B3LYP-D4/C-PCM gives the intermediate in the aqueous cleavage of the Si-Si bond of SiF-Si at a corner of a ten-atom cage cut from silicon and capped with H, as on a (111) face (a cluster model of silicon) by water (3 further explicit waters, in pure water, associative path; at this point: adduct) an internuclear distance of the scissile Si–Si bond to the leaving group of 2.361 Å, an internuclear separation R(Si–O) of the new bond of 1.788 Å and an angle subtended at the central atom by the added group and the leaving group of 119 deg.
ωB97X-D3(BJ) predicts that gaseous Si2H3⁻ (singlet, anion of: disilenyl radical) has a separation between the silicon atoms of 2.168 Å, a shortest bond distance r(Si–H) of 1.503 Å and a longest Si-H bond of 1.535 Å.
B3LYP-D4/C-PCM predicts that the intermediate in the aqueous cleavage of the Si-Si bond of SiF2-Si on an edge of a ten-atom cage cut from silicon and capped with H, as on a (100) face (a cluster model of silicon) by HF (3 further explicit waters, etchant at 1 mol/L, associative path; at this point: adduct) has an internuclear distance of the scissile Si–Si bond to the leaving group of 2.356 Å.
B3LYP-D4/C-PCM gives the second transition state in the aqueous cleavage of the Si-Si bond of Si(SiH3)F2-SiH3 (a cluster model of silicon) by OH⁻ with N(CH3)4⁺ (3 further explicit waters, etchant at 1 mol/L, its parts already together, associative path; at this point: Si-Si breaks and H transfer) an internuclear distance of the scissile Si–Si bond to the leaving group of 3.474 Å and a magnitude of the imaginary frequency ν‡ of 70 cm⁻¹.
B3LYP-D4/C-PCM predicts that SiH2F-SiH3 dissolved in water (starting species, no attack yet on the dash-marked bond) has an internuclear distance of the scissile Si–Si bond to the leaving group of 2.348 Å.
B3LYP-D4/C-PCM predicts that the second transition state in the aqueous cleavage of the Si-Si bond of Si(OH)3-SiH3 (a cluster model of silicon) by water (helped by H3PO4) (3 further explicit waters, etchant at 1 mol/L, associative path; at this point: Si-Si breaks and 3 H transfers) has an internuclear distance of the scissile Si–Si bond to the leaving group of 3.210 Å and a magnitude of the imaginary frequency ν‡ of 118 cm⁻¹.
B3LYP-D4/C-PCM gives the first transition state in the aqueous oxidation of the Si-Si bond of Si(OH)F2-SiH3 (a cluster model of silicon) by HO2⁻ (3 further explicit waters, etchant at 1 mol/L, multistep oxidation; at this point: Si-O forms and 2 H transfers) an internuclear distance of the scissile Si–Si bond to the leaving group of 2.331 Å, a magnitude of the imaginary frequency ν‡ of 590 cm⁻¹, a silicon–oxygen separation along the forming bond of 2.942 Å and an angle between the incoming and leaving groups at the reaction center of 67 deg.
ωB97X-D3(BJ) predicts that the reaction of RuCl4 with Si2H6 to form Ru(SiH3)Cl3 and SiH3Cl in the gas phase has a d(Si–Si) of the reacting bond in the second reactant of 2.33 Å, a Mayer bond order of the reacting Si–Si bond in the second reactant of 0.95 and a partial atomic charge (Hirshfeld) on the reacting silicon of the second reactant of 0.2 e.